Simulation summary

| compound | space group | system | theory | remark | result |
|---|---|---|---|---|---|
| BeZnSe$_2$ | I$\bar{4}$2d | - | HSE06 | - | cell volume per atom 20 Å3/atom |
| CaCd$_2$ZnO$_4$ | Imma | - | HSE06 | doubtful | hole effective mass m$_h$* harmonically averaged over directions 0.773 m₀ |
| Cs$_2$MgH$_4$ | I4/mmm | - | HSE06 | - | calculated band-gap energy 4.0 eV |
| W3Mn | Cmmm | - | HISS | - | net spin moment 0.8 μB per atom |
| V$_3$In | Cmmm | - | PBEsol | - | cell volume per atom 15 Å3/atom |
| rhombohedral perovskite potassium niobium oxide | - | +1.6% equibiaxial strain in (11$\bar{2}$0) | MS0 | - | elastic strain energy 3.988 meV per atom; average of the two in-plane principal stresses (tension taken as positive) 3.248 GPa |
| Cs3F2Br | P-3m1 | - | PBEsol | - | cell volume per atom 32 Å3/atom |
| Y$_2$PdAg | Fm$\bar{3}$m | - | MACE-MPA-0 (machine-learned potential) | - | K$_0$ 71 GPa |
| Be$_2$Zn$_3$CdSe$_2$S$_2$Te$_2$ | P1 | - | HSE06 | - | calculated band-gap energy 2.3 eV |
| Ag$_2$ZnSiS$_4$ | Pmn2$_1$ | +1% equibiaxial strain in (001) | PBEsol | - | cell volume per atom 20 Å3/atom |
| IrCuAl$_2$ | Cmme | - | BEEF-vdW | - | cell volume per atom 14 Å3/atom |
| K$_4$GaBr$_5$ | I4 | +1% equibiaxial strain in (001) | PBEsol | without LO-TO splitting | top zone-centre optical mode 127 cm⁻¹ |
| Ga$_2$AsSb | Cm | +3% strain applied along the [100] axis | PBEsol | without LO-TO splitting | top zone-centre optical mode 244 cm⁻¹ |
| AlB$_2$N$_3$ | P3m1 | under biaxial strain of +2% in the (11$\bar{2}$0) plane, other dimensions fixed | r2SCAN | - | elastic strain energy 13.19 meV per atom; average of the two in-plane principal stresses (tension taken as positive) 14.16 GPa |
| Co$_4$PtNi | P6/mmm | - | LDA | doubtful: it includes the strain energy of another functional's geometry | heat of formation 0.1 eV atom⁻¹ |
| Al5PSb4 | I-4 | on the lattice of Ga5PSb4 | vdW-DF-cx | - | calculated smallest direct gap 1.580 eV |
| NaLaRuH$_6$ | F$\bar{4}$3m | shear strain of +6.75% between the [001] and [110] directions | r2SCAN | without LO-TO splitting | top zone-centre optical mode 1831 cm⁻¹ |
| Cu$_2$AlBSe$_4$ | I$\bar{4}$ | +1.5% strain applied along the [001] axis | HSEsol | - | calculated band-gap energy 2.7 eV |
| Pb$_2$Zn$_3$S$_3$Se$_2$ | R3m | - | HISS+SOC | - | CBM effective mass 0.93 m₀ |
| Hf$_2$Sb | Fmmm | - | HSE03 | - | calculated band-gap energy 0.0 eV |
| Zr$_4$P$_2$Se$_3$S | Pm | - | rVV10 | - | lowest q = 0 optical phonon frequency ν$_{opt}$ (minus sign if imaginary) 86.60 cm⁻¹ |
| HfSnS$_2$Se$_2$ | P$\bar{3}$m1 | -1% equibiaxial strain in (0001) | LDA | - | elastic strain energy 2.163 meV per atom; average of the two in-plane principal stresses (tension taken as positive) -1.579 GPa |
| Si4S7O | P1 | on the lattice of Ge4S7O | HISS | - | calculated smallest direct gap 4.635 eV |
| Lu$_2$RuAgC | P4/mmm | - | SevenNet-0 (machine-learned potential) | - | heat of formation -0.4 eV atom⁻¹ |